Simulation summary

[HSE06 (relaxed in HSE06)] an O vacancy holding two H in amorphous InGaZnO4, Fermi level at the conduction band minimum, against ½O2 and ½H2 (remark: a learned potential made the glass; not checked against measurements; some of its traps are shallow in r2SCAN, and may ionise in a larger cell): std. dev. of formation energy over sites, q = 0 = 0.46 eV